DFT results

Sc4SbTe4 (C2/m), (001) surface by r2SCAN+rVV10 -> vacuum work function 4.3 eV
Zr3Al2O(310) surface (P4/mbm, no. 127) by DFT (r2SCAN) -> vacuum work function 3.7 eV
MnCo2Ga4(112) surface (P4/mmm, no. 123) by DFT (r2SCAN) -> vacuum work function 4.6 eV
Ti5Si2C3 (R-3m), (01-12) surface by DFT (r2SCAN) -> vacuum work function 4.1 eV
SrPd6Sn4(11-22) surface (P-6m2, no. 187) by DFT (PBEsol) -> vacuum work function 4.0 eV
LaPt2Si2(100) surface (P4/nmm, no. 129) by DFT (r2SCAN) -> vacuum work function 4.0 eV
Nd2IrAg(100) surface (P21/m, no. 11) by DFT (PBEsol) -> vacuum work function 2.8 eV
Ti4CrBi2(110) surface (I4/mcm, no. 140) by r2SCAN+rVV10 -> vacuum work function 5.0 eV
Sc2Rh3Ge5 (C2/c), (20-1) surface by DFT (PBEsol) -> vacuum work function 4.4 eV
Zr5Cu6(131) surface (Cmmm, no. 65) by DFT (r2SCAN) -> vacuum work function 4.1 eV
Lu3Al (P63/mmc), (20-21) surface by DFT (r2SCAN) -> vacuum work function 3.5 eV
Sc6MgNi2(110) surface (Immm, no. 71), no spin by DFT (r2SCAN) -> vacuum work function 3.4 eV
LiTiGa6 (P4/mmm), (100) surface by DFT (r2SCAN) -> vacuum work function 4.1 eV
Hf2CuSi4(101) surface (Cmcm, no. 63) by DFT (r2SCAN) -> vacuum work function 4.3 eV
FeCo2B(120) surface (Pnma, no. 62) by DFT (r2SCAN) -> vacuum work function 4.5 eV
Nb13In3(201) surface (Fm-3, no. 202) by DFT (r2SCAN) -> vacuum work function 4.1 eV
Tb6RhCd5(123) surface (Immm, no. 71) by DFT (r2SCAN) -> vacuum work function 3.6 eV
Sr2Pt2Cd(112) surface (Immm, no. 71) by r2SCAN+rVV10 -> vacuum work function 3.0 eV
L12 TaRh3 (Pm-3m), (211) surface by DFT (r2SCAN) -> vacuum work function 4.5 eV
VCr8 (I4/mmm), (001) surface by DFT (r2SCAN) -> vacuum work function 3.7 eV
Y3NiGa10(112) surface (Pmmm, no. 47), no spin by DFT (r2SCAN) -> vacuum work function 4.1 eV
Ti10O13(205) surface (C2/m, no. 12) by DFT (r2SCAN) -> vacuum work function 2.3 eV
HoRh2Ge2(001) surface (I4/mmm, no. 139) by DFT (r2SCAN) -> vacuum work function 2.8 eV
Hf4GaC2(130) surface (Cmcm, no. 63) by DFT (r2SCAN) -> vacuum work function 3.9 eV
BaMg10Ag2(113) surface (Fmmm, no. 69) by DFT (r2SCAN) -> vacuum work function 3.4 eV
ZrPd(010) surface (Cmcm, no. 63) by r2SCAN+rVV10 -> vacuum work function 3.8 eV
Mg2Hg(100) surface (Pnma, no. 62) by DFT (PBEsol) -> vacuum work function 3.6 eV
WMoSi4(101) surface (P4/mmm, no. 123) by DFT (r2SCAN) -> vacuum work function 5.1 eV
ErB2C2(001) surface (P4/mbm, no. 127) by DFT (r2SCAN) -> vacuum work function 3.5 eV
Ti3Co5(221) surface (Cmmm, no. 65) by DFT (r2SCAN) -> vacuum work function 4.4 eV
MoOs3 (P63/mmc), (0001) surface by DFT (r2SCAN) -> vacuum work function 4.9 eV
Y2W2C3(20-1) surface (C2/m, no. 12) by DFT (r2SCAN) -> vacuum work function 2.5 eV